Calculated properties

ωB97M-V//ωB97X-D3(BJ) run on gas-phase ion-pair formation e⁻ + GeMe(NMe2) → GeMe⁻ + NMe2⁺ (rearranged) + e⁻ (remark: not checked against measurements) finished: reaction threshold energy from thermochemistry at 0 K = 8.29 eV
ωB97M-V//ωB97X-D3(BJ) run on gas-phase dissociative ionization e⁻ + LaCl2(OtBu) → LaCl2 + OtBu⁺ (rearranged) + 2 e⁻ (remark: not checked against measurements) finished: reaction threshold energy from thermochemistry at 0 K = 10.99 eV
PBE0-D3(BJ)//ωB97X-D3(BJ) run on the gas-phase dissociative ionization e⁻ + ScCl3(PMe3) → ScCl2(PMe3)⁺ + Cl + 2 e⁻ (remark: not checked against measurements) finished: reaction threshold energy from thermochemistry at 0 K = 11.09 eV
CCSD(T)//ωB97X-D3(BJ) run on dissociative ionization of gaseous Mo(C4H6)(CO)2 to Mo(C4H6)(CO)⁺ + CO + 2e⁻ by electron impact, ligand: butadiene (remark: not checked against measurements; a ground state's spin is unsure) finished: reaction threshold energy from thermochemistry at 0 K = 8.57 eV
ωB97M-V//ωB97X-D3(BJ) run on dissociative attachment of a free electron to TeH(NiPr2) (gas phase, products Te(NiPr2)⁻ and H) (remark: not checked against measurements) finished: reaction threshold energy from thermochemistry at 0 K = 0.92 eV
r2SCAN-D4//ωB97X-D3(BJ) run on the gas-phase dissociative electron attachment e⁻ + SnH3(hmds) → SnH3⁻ + hmds, hmds: bis(trimethylsilyl)amido (remark: not checked against measurements) finished: reaction threshold energy from thermochemistry at 0 K = 1.26 eV
ωB97M-V//ωB97X-D3(BJ) run on gas-phase dissociative ionization e⁻ + SbMe2(NiPr2) → SbMe2 + NiPr2⁺ (rearranged) + 2 e⁻ (remark: not checked against measurements) finished: reaction threshold energy from thermochemistry at 0 K = 6.79 eV
CCSD(T)//ωB97X-D3(BJ) run on gas-phase dissociative electron attachment e⁻ + AlCl2(NHtBu) → AlCl(NHtBu)⁻ + Cl (remark: not checked against measurements) finished: reaction threshold energy from thermochemistry at 0 K = 3.32 eV
PBE0-D3(BJ)//ωB97X-D3(BJ) run on gas-phase ion-pair formation e⁻ + LaH(OiPr)2 → La(OiPr)2⁺ + H⁻ + e⁻ (remark: not checked against measurements) finished: reaction threshold energy from thermochemistry at 0 K = 6.78 eV
CCSD(T)//ωB97X-D3(BJ) run on gas-phase dissociative electron attachment e⁻ + SnH3(OSiMe3) → SnH3⁻ + OSiMe3 (remark: not checked against measurements) finished: reaction threshold energy from thermochemistry at 0 K = 2.30 eV
r2SCAN-D4//ωB97X-D3(BJ) run on gas-phase ion-pair formation e⁻ + NMe2Pr → nPr⁻ + NMe2⁺ (rearranged) + e⁻, parent molecule: N,N-dimethylpropylamine (remark: not checked against measurements) finished: reaction threshold energy from thermochemistry at 0 K = 9.07 eV
ωB97M-V//ωB97X-D3(BJ) run on the gas-phase dissociative ionization e⁻ + MnCp(CO)(PH3) → Mn(CO)(PH3) + Cp⁺ + 2 e⁻ (remark: not checked against measurements; a ground state's spin is unsure) finished: reaction threshold energy from thermochemistry at 0 K = 12.17 eV
CCSD(T)//ωB97X-D3(BJ) run on gas-phase dissociative ionization e⁻ + MnCp(NH2) → MnCp⁺ + NH2 + 2 e⁻ (remark: not checked against measurements) finished: reaction threshold energy from thermochemistry at 0 K = 10.11 eV
CCSD(T)//ωB97X-D3(BJ) run on the gas-phase dissociative electron attachment e⁻ + Co(SiH3)(CO)3 → Co(CO)3⁻ + SiH3 (remark: not checked against measurements; some of this molecule's thresholds have a large triples correction) finished: reaction threshold energy from thermochemistry at 0 K = 0.48 eV
ωB97M-V//ωB97X-D3(BJ) run on the gas-phase ion-pair formation e⁻ + IrCp(CO)(thf) → Ir(CO)(thf)⁺ + Cp⁻ + e⁻, thf: tetrahydrofuran (remark: not checked against measurements) finished: reaction threshold energy from thermochemistry at 0 K = 8.20 eV
CCSD(T)//ωB97X-D3(BJ) run on gas-phase dissociative electron attachment e⁻ + AlBr3(PMe3) → AlBr3⁻ + PMe3 (remark: not checked against measurements) finished: reaction threshold energy from thermochemistry at 0 K = 0.06 eV
CCSD(T)//ωB97X-D3(BJ) run on the gas-phase dissociative ionization e⁻ + ZnMe2(NHMe2) → ZnMe(NHMe2) + CH3⁺ + 2 e⁻ (remark: not checked against measurements) finished: reaction threshold energy from thermochemistry at 0 K = 13.03 eV
r2SCAN-D4//ωB97X-D3(BJ) run on gas-phase dipolar dissociation e⁻ + Nb(iPr)Cl4 → NbCl4⁻ + iPr⁺ + e⁻ (remark: not checked against measurements) finished: reaction threshold energy from thermochemistry at 0 K = 6.36 eV
PBE0-D3(BJ)//ωB97X-D3(BJ) run on dissociative ionization of gaseous Fe(CO)3(PF3) to Fe(CO)3⁺ + PF3 + 2e⁻ by electron impact (remark: not checked against measurements; a ground state's spin is unsure) finished: reaction threshold energy from thermochemistry at 0 K = 8.42 eV
CCSD(T)//ωB97X-D3(BJ) run on the gas-phase dissociative electron attachment e⁻ + WF2Cl4 → WF2Cl3 + Cl⁻ (remark: not checked against measurements; some of this molecule's thresholds have a large triples correction) finished: reaction threshold energy from thermochemistry at 0 K = -1.18 eV
PBE0-D3(BJ)//ωB97X-D3(BJ) run on gas-phase dissociative ionization e⁻ + CuF(hfac) → CuF⁺ + hfac + 2 e⁻, hfac: hexafluoroacetylacetonato (remark: not checked against measurements) finished: reaction threshold energy from thermochemistry at 0 K = 13.66 eV
CCSD(T)//ωB97X-D3(BJ) run on the gas-phase dissociative electron attachment e⁻ + AlMe(dmae) → Al(dmae) + CH3⁻, dmae: 2-dimethylaminoethoxo (remark: not checked against measurements) finished: reaction threshold energy from thermochemistry at 0 K = 1.76 eV
CCSD(T)//ωB97X-D3(BJ) run on the gas-phase ion-pair formation e⁻ + AlCl2(Me-amd) → AlCl2⁻ + Me-amd⁺ (rearranged) + e⁻, Me-amd: N,N'-dimethylacetamidinato (remark: not checked against measurements) finished: reaction threshold energy from thermochemistry at 0 K = 11.28 eV
ωB97M-V//ωB97X-D3(BJ) run on the gas-phase dissociative ionization e⁻ + Sn(OH)(iPr-amd) → Sn(iPr-amd) + OH⁺ + 2 e⁻, iPr-amd: N,N'-diisopropylacetamidinato (remark: not checked against measurements) finished: reaction threshold energy from thermochemistry at 0 K = 16.91 eV
B2GP-PLYP-D3(BJ)//ωB97X-D3(BJ) run on gas-phase dissociative ionization e⁻ + Sc(NH2)(OiPr)2 → Sc(NH2)(OiPr) + OiPr⁺ (rearranged) + 2 e⁻ (remark: not checked against measurements) finished: reaction threshold energy from thermochemistry at 0 K = 10.76 eV
ωB97M-V//ωB97X-D3(BJ) run on the gas-phase ion-pair formation e⁻ + YCl3(PMe3) → YCl3⁻ + PMe3⁺ + e⁻ (remark: not checked against measurements) finished: reaction threshold energy from thermochemistry at 0 K = 7.78 eV
B2GP-PLYP-D3(BJ)//ωB97X-D3(BJ) run on the gas-phase dissociative ionization e⁻ + SeH(hmds) → Se(hmds)⁺ + H + 2 e⁻, hmds: bis(trimethylsilyl)amido (remark: not checked against measurements; a ground state's spin is unsure) finished: reaction threshold energy from thermochemistry at 0 K = 10.09 eV
CCSD(T)//ωB97X-D3(BJ) run on gas-phase dissociative electron attachment e⁻ + Ge(OMe)4 → Ge(OMe)3 + OCH3⁻ (remark: not checked against measurements) finished: reaction threshold energy from thermochemistry at 0 K = 2.53 eV
B2GP-PLYP-D3(BJ)//ωB97X-D3(BJ) run on PdF(CF3COCHCOCF3) + e⁻ → PdF + [CF3COCHCOCF3]⁺ (rearranged) + 2 e⁻, gas phase, hfac: hexafluoroacetylacetonato (remark: not checked against measurements) finished: reaction threshold energy from thermochemistry at 0 K = 12.93 eV
B2GP-PLYP-D3(BJ)//ωB97X-D3(BJ) run on the gas-phase ion-pair formation e⁻ + BH2(NiPr2) → BH(NiPr2)⁺ + H⁻ + e⁻ (remark: not checked against measurements) finished: reaction threshold energy from thermochemistry at 0 K = 9.68 eV
ωB97M-V//ωB97X-D3(BJ) run on the gas-phase dissociative electron attachment e⁻ + RhCp(CO)(thf) → Rh(CO)(thf)⁻ + Cp, thf: tetrahydrofuran (remark: not checked against measurements) finished: reaction threshold energy from thermochemistry at 0 K = 2.28 eV
PBE0-D3(BJ)//ωB97X-D3(BJ) run on gas-phase dissociative ionization e⁻ + WCl4(OiPr)2 → WCl3(OiPr)2 + Cl⁺ + 2 e⁻ (remark: not checked against measurements) finished: reaction threshold energy from thermochemistry at 0 K = 15.61 eV